Q: What does r²SCAN give for CaCu6O8 in Fm-3m, no. 225 (remark: metallic, and in good metals electrons carry most of the heat)?
A: The B/G ratio is 3.10, the vl is 6.50 km/s, the transverse sound velocity is 3.09 km/s, the average sound velocity is 3.48 km/s, the Debye temperature is 442 K and the minimum phonon thermal conductivity is 1.3 W/m-K.